Simulation summary

Zn2Au2LuMg [P-3m1], lattice fixed to that of MgLaAu2Zn2 by r2SCAN -> mean nearest-neighbour (NN) spacing 2.760 angstrom, Lu-site bond length averaged over the 14 nearest neighbours 3.239 angstrom
RbBiSeTe [R3m], on the lattice of RbBiSTe by r2SCAN -> mean nearest-neighbour (NN) spacing 3.104 angstrom, Se-site bond length averaged over the 3 nearest neighbours 2.979 angstrom
Ga2Na5 [R-3m], lattice fixed to that of Na5Sn2 by r2SCAN -> mean nearest-neighbour (NN) spacing 3.011 angstrom, Ga-site bond length averaged over the 14 nearest neighbours 3.471 angstrom
AlPd5 [C2/m], lattice fixed to that of Pd5Sn by r2SCAN -> mean nearest-neighbour (NN) spacing 2.775 angstrom, Al-site bond length averaged over the 12 nearest neighbours 2.799 angstrom
Sn2InMg9 [P4/mmm], lattice fixed to that of Mg9InGa2 by r2SCAN -> mean nearest-neighbour (NN) spacing 3.072 angstrom, Sn-site bond length averaged over the 12 nearest neighbours 3.084 angstrom
SrO [P63mc], lattice fixed to that of BaO by r2SCAN (remark: doubtful: two programs disagree under PBEsol) -> mean nearest-neighbour (NN) spacing 2.475 angstrom
MnV2 [I4/mmm], -1.5% (110) biaxial strain, out-of-plane dimension fixed by r2SCAN -> mean nearest-neighbour (NN) spacing 2.439 angstrom, shortest center-to-vertex distance in the Mn coordination polyhedron 2.439 angstrom, maximum first-shell bond length around manganese 2.464 angstrom
AlZn2YMg [I-4m2], lattice fixed to that of MgYZn2In by r2SCAN -> mean nearest-neighbour (NN) spacing 2.700 angstrom, Al-site bond length averaged over the 8 nearest neighbours 2.854 angstrom